| Formula | System | Functional | Remark | O 1s binding energy shift without final-state effects, relative to the O average in the defect-free film [eV] | ΔE_B(O 1s, initial state) with respect to the same site in the defect-free cell [eV] |
|---|---|---|---|---|---|
| amorphous In-Ga-Zn oxide (In:Ga:Zn = 2:3:1) | O atom (bonded to 2 In and 1 Ga; 2.77 Å from the defect) at an O vacancy holding one H (charge +1; as H on metal; the missing O was bonded to 2 In, 1 Ga and 1 Zn; nearest metals Ga at 2.1 Å, In at 2.2 Å, Zn at 2.3 Å, In at 2.9 Å and Ga at 3.5 Å) | DFT-r2SCAN | not checked against measurements; a learned potential made the glass; without the cell's charged background, about 0.2 eV higher per unit of positive charge; with the core hole its sign may differ | -0.04 | 0.10 |